GeO$_{2}$ on (111)-oriented Ge, mean line of the regular Ge atoms inside the amorphous GeO2 in a stack; PBEsol ΔSCF on HSE06 geometries (remark: one small model of the interface; includes this model's interface dipole); difference of the Ge 2p binding energy from that of gaseous GeH4 (the solid's counted from the valence band maximum of Ge, and the gas's from the vacuum level) -5.17 eV
SiO2 on relaxed Si0.5Ge0.5(001), mean line of the regular Ge atoms inside the Si0.5Ge0.5 in a stack; HSE06 ΔSCF (remark: one small model of the interface; the alloy is an ordered stand-in); ΔE$_{B}$(Ge 2p) relative to GeH$_{4}$(g) (solid from E$_{VBM}$ of Si$_{0.5}$Ge$_{0.5}$, gas from E$_{vac}$) -7.76 eV